Q: What does PET-MAD-S 1.6 (machine-learned potential) give for CuScSSe [#25]?
A: The formation energy from the elements is -1.26 eV atom⁻¹.

Task: estimate the GW (G0W0@PBE) result for MgInSe2I [P2/m].
Answer: calculated energy gap 1.31 eV